Simulation summary

Task: estimate the HSE06 on r2SCAN geometries result for the nearest metal to an H on metal at interstitial H (charge -1) in amorphous oxide with a metal composition of In:Ga:Zn = 5:1:3 (remark: such values missed their lab check; a learned potential made the glass; some sites include a lasting rearrangement of the glass; most sites probably have a lower form).
Answer: magnitude of the ⁶⁷Zn quadrupole coupling constant C_Q, averaged over 11 sites where the metal is Zn 18.5 MHz, smallest absolute ⁶⁷Zn quadrupole coupling constant C_Q among 11 sites occupied by Zn 8.6 MHz, largest absolute ⁶⁷Zn quadrupole coupling constant C_Q among 11 sites occupied by Zn 33.4 MHz, site-to-site variation in the absolute ⁶⁷Zn quadrupole coupling constant C_Q (1σ, 11 zinc sites) 6.8 MHz, ⟨abs(C_Q)⟩ of ⁶⁷Zn over 4 sites bonded to 3 O and 1 H 16.4 MHz and ⟨abs(C_Q)⟩ of ⁶⁷Zn over 7 sites bonded to 4 O and 1 H 19.7 MHz

Q: What does DFT-r2SCAN give for the metal atom (of those within 4 Å) whose 1s level changes most at interstitial H (charge +1) in amorphous InZnO_x (In/Zn = 1/3) (remark: such values missed their lab check; a learned potential made the glass; some sites include a lasting rearrangement of the glass)?
A: The magnitude of the ⁶⁷Zn quadrupole coupling constant C_Q, averaged over 25 sites where the metal is Zn is 26.8 MHz, the smallest absolute ⁶⁷Zn quadrupole coupling constant C_Q among 25 sites occupied by Zn is 7.5 MHz, the largest absolute ⁶⁷Zn quadrupole coupling constant C_Q among 25 sites occupied by Zn is 56.5 MHz, the site-to-site variation in the absolute ⁶⁷Zn quadrupole coupling constant C_Q (1σ, 25 zinc sites) is 14.5 MHz, the ⁶⁷Zn quadrupole coupling constant magnitude C_Q averaged over the 5 sites where the ⁶⁷Zn bonds to 3 O is 49.8 MHz and the ⁶⁷Zn quadrupole coupling constant magnitude C_Q averaged over the 20 sites where the ⁶⁷Zn bonds to 4 O is 21.1 MHz.